DFT results

With PBE, we obtain for In2BAs3 (P3m1, No. 156) (biaxial ε_∥ = +1%, (0001) plane) a volume of 24.7 Å³/atom. With PBEsol, we obtain for BaCaZr2O6 (Imm2, No. 44) a volume of 13.8 Å³/atom. Calculations on MgCdSe2 (P3m1, No. 156) with LDA yield a volume of 26.4 Å³/atom. Calculations on NaH2Sb3O9 (P-1, No. 2) with SevenNet-l3i5 (machine-learned potential) yield a volume of 13.8 Å³/atom. Calculations on MoSeTe (P63mc, No. 186) with r²SCAN+D3(BJ) yield a lattice constant a of 3.418 Å, a lattice constant c of 13.50 Å, a density of 7.358 g/cm³ and a mean distance to the nearest neighbour of 2.597 Å. With PET-OMat-S (machine-learned potential), we obtain for PtFeNiAl (F-43m, No. 216) (remark: without LO-TO splitting) a highest zone-center phonon of 285 cm-1. Calculations on Fe3Pd (P-6m2) with EAM (force field) yield a shear modulus (Hill average) of 40.57 GPa, a Young's modulus (Hill average) of 110.0 GPa, an elastic constant C11 of 194.8 GPa, an elastic constant C12 of 127.1 GPa, an elastic constant C13 of 73.19 GPa and an elastic constant C33 of 206.7 GPa. Calculations on TiPtSi (F-43m, No. 216) with rSCAN yield a volume of 16.9 Å³/atom.